DFT results

splitting of surface-bound Mo(NH2)(PF3)3 into surface-bound Mo(NH)(PF3)3 and one hydrogen adatom on the (001) face of beta-Mo2N terminated by molybdenum and nitrogen / rev-vdW-DF2 (remark: this method puts whole depositions too far uphill) / Δ_rE for separately adsorbed species 0.35 eV
amorphous HfO2 with 6.7 OH per 100 Å² of surface, reaction OH* + benzotriazole → C6H4N3* + H2O, lateral cell area: 1.19 nm² / rev-vdW-DF2//r²SCAN+rVV10 (remark: not checked against measurements; one patch of a glass that a learned potential made; other bonds change too) / ΔE, separated reactants → adsorbed products -0.99 eV / reaction energy from the separated reactants to the separated products 0.79 eV / energy required to desorb the gaseous product 1.78 eV
otherwise H-covered 4H-SiC(000-1), reaction CH3* → CH2* + H* (decomposition of an adsorbed fragment; the group's H moves to a surface C atom that is two bonds from its site) at two neighbouring top atoms (C-CH3 and bare C), 0.98 nm² cell / rev-vdW-DF2//r²SCAN+rVV10 (remark: not checked against measurements) / energy of the products relative to the reactants -0.13 eV
α-AlF3(01-12) + 1 AlF3, ligand transfer F* + HCOOH → HCOO* + HF, which hands HCOO to the added Al atom (originally bonded to 5 F), lateral cell area of 1.92 nm² / r²SCAN+rVV10 (remark: not checked against measurements; the product has a lower form) / reaction energy from the separated reactants to the separated products 0.55 eV / ΔE_des of the gaseous product 1.63 eV
CH2OH* → HCHO* + H* on Hf/N-terminated HfN(100) / RPBE//rev-vdW-DF2 (remark: not checked against measurements; the program warned about an electronic state) / Δ_rE for separately adsorbed species -0.97 eV
the reaction star-C4* → CCC* + C* on Ru/Si-terminated CsCl-type RuSi(110), star-C4: three bare carbon atoms around a fourth / RPBE//rev-vdW-DF2 (remark: not checked against measurements) / Δ_rE for separately adsorbed species 0.12 eV
amorphous MgAl2O4, reaction Mg-O + H2O → Mg-OH + H-O of one molecule with one Mg-O bond, at one 2.08 Å bond picked as typical, with the attacked Mg bonded to 5 O, and the leaving O to 1 Al and 3 Mg at angles of 89°, 109° and 128° to the bond / PBE0-D3(BJ) on r²SCAN+rVV10 geometries (remark: the same calculation in r2SCAN+rVV10 missed its lab check on reaction energies; a learned potential made the glass; other bonds change too; the search is unsure in glasses with a metal) / E(product) − E(empty glass) − E(free molecule) 0.70 eV
CH3CH(CH2)NC(CH3)NCH(CH3)CH3* → CH3CH(CH)NC(CH3)NCH(CH3)CH3* + H* on Al/Co-terminated CoAl(110) / rev-vdW-DF2 (remark: not checked against measurements; the program warned about an electronic state) / Δ_rE for separately adsorbed species -0.18 eV
Si(100)-(2×1), with one OH and one H on each dimer, and every OH on the same side of the row, reaction O-H* + O-MoO2Cl* → (O)2MoO2* + HCl (later ligand exchange; following O-H* + MoO2Cl2 → O-MoO2Cl* + HCl; the grafted Mo is bonded to one O of the surface), 1.18 nm² cell / rev-vdW-DF2//r²SCAN+rVV10 (remark: not checked against measurements) / reaction energy with products at infinite separation 0.72 eV / ΔE_rxn (adsorbed products, before desorption) 0.50 eV / energy of desorption of the gaseous product 0.22 eV
reaction SiN(CH3)2* → N(CH3)2* + Si* on Si-terminated C49-TiSi2(021) (axes a < c < b) / rev-vdW-DF2 (remark: not checked against measurements) / Δ_rE for separately adsorbed species -0.11 eV
the reaction WO2I2* → WOI2* + O* on Si-terminated tetragonal WSi2(112) / optB88-vdW//rev-vdW-DF2 (remark: this method puts whole depositions too far uphill; the surface itself rearranges) / Δ_rE for separately adsorbed species -0.19 eV
amorphous LaAlO3, reaction La-O + NH3 → La-NH2 + H-O of one molecule with one La-O bond, at one 2.33 Å bond picked as typical, with the attacked La bonded to 7 O, and the leaving O to 1 Al and 2 La at angles of 98° and 131° to the bond / PBE0-D3(BJ) on r²SCAN+rVV10 geometries (remark: the same calculation in r2SCAN+rVV10 missed its lab check on reaction energies; a learned potential made the glass; other bonds change too; the search is unsure in glasses with a metal) / E(product) − E(empty glass) − E(free molecule) 1.23 eV